Simulation summary

HSE06 gives tetragonal Ag₂FeI₄ (space group I4̄2m, No. 121) a calculated minimum direct energy gap of 2.92 eV and a calculated energy gap including spin-orbit interaction of 2.68 eV.
HSE06 predicts that tetragonal AlAs (space group P4₂/mnm, No. 136) has a calculated minimum direct energy gap of 2.28 eV and a calculated energy gap including spin-orbit interaction of 2.00 eV. In experiments on AlAs (zincblende, F-43m), the smallest direct gap is 3.03 eV (300 K, excitonic gap, photoluminescence) and the band gap is 2.15 eV (298 K).